Calculations on the reaction H* + H* → H2(g) (recombinative desorption) at the two atoms of one dimer (Si-H and Si-H) on H-covered Si(001)-2×1, calculated in a cell of four dimers (surface cell area 1.18 nm²) with r²SCAN+rVV10 (remark: this method missed its lab check on barriers) yield an activation barrier of 2.68 eV and a reverse barrier from the adsorbed products of 0.51 eV.
Calculations on the reaction N-H* + SiH2(NEt2)2 → N-SiH2(NEt2)* + HNEt2 (first ligand exchange) on β-Si3N4(0001) surface with 6.0 NH2/nm² and 6.0 NH/nm² (surface cell area 1.50 nm²) with RPBE//r²SCAN+rVV10 (remark: r2SCAN+rVV10 missed its lab check on barriers) yield an activation energy with respect to the adsorbed reactant of 1.65 eV, an energy of the transition state above the separated reactants of 2.04 eV, a reverse barrier from the adsorbed products of 1.70 eV and an overall reaction barrier, maximum energy rise from any state to a subsequent state, including product desorption of 2.04 eV.
With ωB97M-V//r²SCAN+rVV10, we obtain for the reaction OH* + pyrrole → NC4H4* + H2O on OH-terminated amorphous SiO2 (4.1 OH nm⁻²) (1.45 nm² surface unit cell) (remark: r2SCAN+rVV10 missed its lab check on barriers; an approximate top, which may be no true saddle; one patch of a glass that a learned potential made; the adsorbed and transition states count from slightly different forms of the surface; the slab has a lower form) an energy barrier with respect to the adsorbed state of 1.80 eV.
With r²SCAN+rVV10, we obtain for the reaction SiCl2(g) → SiCl2* (addition to dangling bonds; the Si atom bridges the two sites) at an atom of a step's edge and the lower terrace's nearest (bare Si and bare C) on bilayer-stepped 4H-SiC(000-1), otherwise H-saturated (surface cell area 2.62 nm²) (remark: this method missed its lab check on barriers; a barrierless path may exist) an activation energy with respect to the adsorbed reactant of 0.10 eV, an energy of the transition state above the separated reactants of -1.69 eV and an Ea,rev of 2.40 eV.
With r²SCAN+rVV10, we obtain for the reaction SiH3Me → SiH2Me* + H* (SiH3Me = methylsilane) on Ge(100)-(2×1), with one H on each dimer atom (1.28 nm² cell) (remark: this method missed its lab check on barriers) an energy barrier with respect to the adsorbed state of 1.89 eV and a saddle-point energy relative to the isolated reactants of 1.63 eV.
Calculations on the reaction Si-O + HF → Si-F + H-O of one molecule with one Si-O bond in amorphous-phase Zn2SiO4 (at one 1.6 Å bond between the attacked Si (bonded to 4 O) and the leaving O (bonded to 1 Si and 1 Zn, bond angle 109°), selected for its low transition state) with PBE0-D3(BJ) on r²SCAN+rVV10 geometries (remark: barely checked against measurements; a learned potential made the glass; other bonds change too; probably about 0.2 eV too low, to judge by coupled cluster on molecules; the search is unsure in glasses with a metal; the molecule is no longer intact at the start; a higher saddle may lie on the way) yield a transition-state energy above the molecule's lowest state beside the bond of 0.68 eV.
Calculations on the reaction O-H* + SiMe3(NEt2) → O-SiMe3* + HNEt2 (first ligand exchange) on hydroxylated α-Al2O3(0001) surface (15.3 bridging OH nm⁻²) (surface cell area 1.37 nm²) with RPBE//r²SCAN+rVV10 (remark: r2SCAN+rVV10 missed its lab check on barriers) yield an activation energy with respect to the adsorbed reactant of 2.54 eV, an energy of the transition state above the separated reactants of 3.08 eV, a reverse barrier from the adsorbed products of 2.53 eV and an overall reaction barrier, maximum energy rise from any state to a subsequent state, including product desorption of 3.08 eV.
With rev-vdW-DF2//r²SCAN+rVV10, we obtain for the reaction H* + H* → H2(g) (recombinative desorption) at the two atoms of one dimer (Ge-H and Sn-H) on otherwise uncovered germanium (001) surface with 2×1 periodicity (surface cell area 2.56 nm²) (remark: r2SCAN+rVV10 missed its lab check on barriers; the surface rearranged as it relaxed) an activation barrier of 1.29 eV and a reverse barrier from the adsorbed products of 0.89 eV.
With r²SCAN+rVV10, we obtain for the reaction Mo(C6H6)2 → C12H11Mo* + H* (by C-H scission) on clean Co(0001) (0.84 nm² surface unit cell) (remark: this method missed its lab check on barriers; a higher saddle may lie on the way; crowded by its periodic images; the adsorbed molecule has a nearly broken bond) an energy barrier with respect to the adsorbed state of 0.68 eV.
Calculations on the reaction Ga(C2H5)3(g) → Ga(C2H5)2* + C2H5* (dissociative adsorption; Ga(C2H5)2 goes to the P atom and C2H5 to the In atom) at the two atoms of one dimer (bare In and bare P) on clean InP(001)-2×4 with mixed dimers (2.77 nm² cell) with ωB97M-V//r²SCAN+rVV10 (remark: r2SCAN+rVV10 missed its lab check on barriers; a lower path may exist) yield an activation energy with respect to the adsorbed reactant of 0.56 eV, an energy of the transition state above the separated reactants of -0.57 eV and an Ea,rev of 0.86 eV.
With RPBE//r²SCAN+rVV10, we obtain for the reaction C2H3O2* + H2O → AcOH + OH* at a full inhibitor layer of acetic acid (bound by AcOH → C2H3O2* + ½ H2; 5.6 per nm²) on clean TiN(100) (1.78 nm² surface unit cell) (remark: r2SCAN+rVV10 missed its lab check on layers' densities and losses; a higher saddle may lie on the way; the saddle may be that of another motion; the top comes before the co-reactant splits) an energy barrier with respect to the adsorbed state of 1.42 eV and a saddle-point energy relative to the isolated reactants of 1.31 eV.
With optB88-vdW//r²SCAN+rVV10, we obtain for the reaction EtOH → OEt* + H* (by O-H scission; EtOH = ethanol) on amorphous MoO3 with 4.1 OH/nm² (model of the native oxide on Mo) (1.46 nm² surface unit cell) (remark: r2SCAN+rVV10 missed its lab check on barriers; a lower path may exist; one patch of a glass that a learned potential made) an energy barrier with respect to the adsorbed state of 1.20 eV and a saddle-point energy relative to the isolated reactants of 0.00 eV.